Calculated properties

According to r2SCAN+rVV10 shifted to the HSE06 gap, C$_{14}$H$_{14}$Zr (space group No. 9) has a RI at 589 nm (44° from the c axis) of 1.88, a refractive index n$_b$ at 589 nm of 1.96 and a refractive index at 589 nm for light polarized at 42° to a of 1.99.
According to r²SCAN, AgRhSe2 (space group R-3m) has a ΔE(VB1–VB2) of 0.00 eV.
At the r²SCAN level, Rh$_2$CuSb (space group No. 225) shows a total m$_s$ (with SOC) of 0.22 μB per formula unit.
According to r²SCAN, Fr$_4$CaMg$_3$F$_{12}$ (space group No. 166) has a formation energy of -3.53 eV atom⁻¹.
According to r2SCAN+U, Li$_2$CoF$_4$ (space group No. 12) has an average Bader volume of Li of 3.0 Å³, an average Bader volume of Co of 8.9 Å³ and an average Bader volume of F of 14.4 Å³.
At the r²SCAN level, Sr$_2$PdCuIn$_4$ (space group No. 38) shows a DOS at E$_F$ of 0.39 per eV per atom.
At the r2SCAN+U+rVV10 level, NaTl2TiCl6 (space group P-1) shows an EFG V$_{zz}$ (Ti) of 8.56 ×10²¹ V/m², an EFG asymmetry parameter η at the Ti site of 0.19, a modulus of the titanium nuclear quadrupole coupling e²Qq/h of 51.1 MHz and a highest-frequency Ti NQR line of 10.9 MHz.
According to r²SCAN, ferroelectric LiTaO$_3$ (space group No. 161) has a r2SCAN band gap without spin-orbit coupling of 4.36 eV. Measurements on LiTaO3 (R3c) find a band gap of 4.7 eV.